DFT results

HSE06 predicts that potassium tin tribromide (KSnBr3) (R3c, rhombohedral) has a calculated direct band gap of 2.69 eV.
r2SCAN+rVV10 gives B2 thorium monotelluride (wavelength: 633, thickness: 10) a smallest principal plasma frequency ħω_p of 4.38 eV, an optical reflectivity at a wavelength of 633 nm of 42 %, a quasi-static Q_LSPR (−ε_1/ε_2) at 633 nm of 0.00, a lightness index L* of 67, a color coordinate a* of 2 and a CIELAB b* of 14.
PBE, from the Fermi surface gives FeZrSi (Pnma, orthorhombic) an average unscreened plasma frequency of 2.12 eV.
a switching path (energies and Berry phases in r2SCAN+D4) predicts that scandium oxyhydroxide (ScO(OH)) (Cmc21, orthorhombic) has an intrinsic coercive electric field E_c of 46.2 MV/cm.
r²SCAN gives Pd2In3 (P-3m1) a solar absorptivity of a planar surface of 39 %, a quasi-static Q_LSPR (−ε_1/ε_2) at 532 nm of 0.31, an optical reflectivity at a wavelength of 532 nm of 58 %, a visible light transmission (VLT) at 10 nm film thickness of 23 %, a difference in %R between polarizations (λ = 532 nm) of 0 points and a second-largest principal plasma energy ħω_p as a fraction of the largest of 1.
HSE06+D3 predicts that ZnSb2Po2I4 (P3m1, trigonal) has a calculated energy gap of 0.81 eV.
PBEsol gives Zr2Mo12P7 (P-6) a volume of 14.9 A^3/atom.
r2SCAN+rVV10 gives chalcopyrite CdSnP2 (I-42d) a total magnetic moment per atom of 0.00 μB per atom.
r²SCAN predicts that thallium(III) fluoride (TlF3) (R-3c, rhombohedral) has a total magnetic moment per atom of 0.00 μB per atom.
r²SCAN gives Ba2TiO6Te (R3m, rhombohedral) a total magnetic moment per atom of 0.00 μB per atom.
r²SCAN predicts that barium thioaluminate (BaAl2S4) (Cccm, orthorhombic) has a Debye-averaged speed of sound of 2.90 km s⁻¹, a max. P-wave velocity V_P over all directions of 6.04 km s⁻¹, a minimum acoustic velocity v_min over all propagation directions of 2.22 km s⁻¹, a polycrystalline specific acoustic impedance ρv_L of 13.7 MRayl and a Cahill–Watson–Pohl κ_L,min at room temperature of 0.60 W m⁻¹ K⁻¹.
r2SCAN+rVV10 predicts that Bi7PdNa8Sb2 (Pm, monoclinic) has a total magnetic moment per atom of 0.00 μB per atom.